{"formula": "Rh_Ti in Al₃Ti(110) (Al-terminated, site depth 4.0 Å)", "xc": "rev-vdW-DF2", "vertical position of Rh above the clean surface's outermost atoms [Å]": -4.07, "displacement Δr of Rh from its nominal lattice site [Å]": 0.05, "Rh–Al nearest-neighbour distance [Å]": 2.61, "Rh Bader charge [e]": -2.00, "maximum host-atom displacement [Å]": 0.08}